We ran DFT (LDA) on C_N in K1 N2 Ta1 (space group I-42d, no. 122) (1 in 16) and found that its total spin moment ms of the cell is 1 μ_B and its largest single-site spin moment (m_max) is 0.555 μ_B. We ran TASK on Ti_Y (9-fold site) in I3 Y2 (space group C2/m, no. 12) (1 in 12) and found that its total spin moment ms of the cell is 1 μ_B and its largest single-site spin moment (m_max) is 1.727 μ_B. When a neutral Al-on-Si antisite in Mg3Al2Si3O12 (space group Ia-3d) (80-atom cell) is calculated with optB86b-vdW, the total spin moment ms of the cell is 0.999 μ_B and the largest single-site spin moment (m_max) is 0.087 μ_B. We ran N12 on Li_i⁰ in Cs1 Mn1 Te2 (space group P-1, no. 2) (32-atom cell) (remark: doubtful) and found that its total spin moment ms of the cell is 0.334 μ_B and its largest single-site spin moment (m_max) is 3.743 μ_B. We ran DFT (r2SCAN) on Zn_Cr in Cr3 In1 Mg2 S8 (space group R-3m, no. 166) (1 in 6) (remark: not the ground state) and found that its total spin moment ms of the cell is 14 μ_B and its largest single-site spin moment (m_max) is 2.919 μ_B. When Ge_Al in Al1 Cu1 S4 Zn2 (space group I-42m, no. 121) (1 in 5) is calculated with r2SCAN+rVV10, the total spin moment ms of the cell is 1 μ_B and the largest single-site spin moment (m_max) is 0.174 μ_B. We ran DFT-PBEsol on Cr9 Li2 Si16 (space group P1, no. 1) (close pair) (remark: doubtful: the moment doesn't fit the electron count, so bands are partly filled on this k-mesh) and found that its total spin moment ms of the cell is 3.873 μ_B and its largest single-site spin moment (m_max) is 0.642 μ_B. We ran DFT (r2SCAN) on Ni_V in palmierite-type Sr3V2O8 (1 in 4) (remark: doubtful) and found that its total spin moment ms of the cell is 5 μ_B and its largest single-site spin moment (m_max) is 2.182 μ_B. We ran r2SCAN+rVV10 on V_Al⁰ in MnCrAlO4 spinel (space group Imma, no. 74) (28-atom cell) and found that its total spin moment ms of the cell is 8.973 μ_B and its largest single-site spin moment (m_max) is 4.053 μ_B. When Ca substituting for Mg in MgLa2MnO6 (space group R-3) (1 in 4) is calculated with SOGGA, the total spin moment ms of the cell is 12 μ_B and the largest single-site spin moment (m_max) is 2.676 μ_B. We ran DFT (LDA) on V_I⁰ (site 2 of 2) in I2 S2 Zr1 (space group P-1, no. 2) (30-atom cell) and found that its total spin moment ms of the cell is 0.990 μ_B and its largest single-site spin moment (m_max) is 0.354 μ_B. We ran TASK on P substituting for Se (next to 3 Ti) in TiSn2S2Se4 (space group P-3m1) (1 in 16) (remark: doubtful: the moment doesn't fit the electron count, so bands are partly filled on this k-mesh) and found that its total spin moment ms of the cell is 0.556 μ_B and its largest single-site spin moment (m_max) is 0.082 μ_B. When V_Sc⁰ (next to 2 I and 4 S) in a sheet of Br1 I1 S2 Sc2 (36-atom cell) is calculated with DFT (r2SCAN), the total spin moment ms of the cell is 1 μ_B and the largest single-site spin moment (m_max) is 0.161 μ_B. We ran DFT (r2SCAN) on C_N (site 3 of 3) in Al1 In4 N5 (space group I-4m2, no. 119) (1 in 25) and found that its total spin moment ms of the cell is 1 μ_B and its largest single-site spin moment (m_max) is 0.387 μ_B. When Se_Pt⁰ (site 3 of 3) in Pt3 S1 Se7 V1 (space group Pm, no. 6) (24-atom cell) is calculated with HISS, the total spin moment ms of the cell is 3.884 μ_B and the largest single-site spin moment (m_max) is 1.862 μ_B. We ran r2SCAN+D4 on V_P⁰ in CrVO4-type AlPO4 (48-atom cell) and found that its total spin moment ms of the cell is 5 μ_B and its largest single-site spin moment (m_max) is 1.269 μ_B.